Calculated properties

Calculations on K2BaMnV2O8 in P-3m1 ((11-20) plane strained biaxially by -2%) with EV93 (remark: doubtful: the result may have an error that comes from the set-up or the analysis) yield a mean electron effective mass of 1.84 electron masses.